{"compound": "Ga3P2As", "space_group": "P-4m2, no. 115", "system": "+2.25% [100] uniaxial strain", "method": "PET-OMAD-S (machine-learned potential)", "average volume per atom [Å^3/atom]": 21.2}
{"compound": "SnCdCu2", "space_group": "P-6m2, no. 187", "system": "-1.2% (11-20) biaxial strain", "method": "PW91", "density of electronic states g(E) within roughly 0.2 eV on either side of the Fermi level [states/eV per atom]": 0.460, "mean Fermi speed [10⁵ m/s]": 9.591}
{"compound": "lead selenide", "system": "two-dimensional (2D) nanosheet, under an in-plane biaxial strain of -1%", "method": "GFN1-xTB (tight binding)", "strain energy per atom [meV atom⁻¹]": 2.584, "average in-plane stress σ2D (+ tensile, − compressive) [N/m]": -1.005}
{"compound": "KNbO3", "space_group": "Pm-3m", "system": "-2.4% uniaxial strain along [111], other dimensions held", "method": "MACE-MPA-0 (machine-learned potential)", "strain energy per atom [meV atom⁻¹]": 6.718, "longitudinal stress in uniaxial tension (+) or compression (−) [GPa]": -6.816}